Within HSE06 hybrid DFT, Mn(Fe) (10-fold site) in orthorhombic Fe₆B₂Si (space group Immm) (1 in 24) is found to have a density of states within about 0.4 eV of the Fermi level of 0.308 states/eV per atom, a spin polarisation near the Fermi level of -31.74 %, a net spin moment of the cell of 64.68 μB and a largest spin moment on one atom of 3.475 μB. Fe substituting for Ni in Zr3CoNiSi3 (space group Amm2) (1 in 6) was studied in DFT (PBEsol), where its density of states within about 0.4 eV of the Fermi level equals 0.733 states/eV per atom.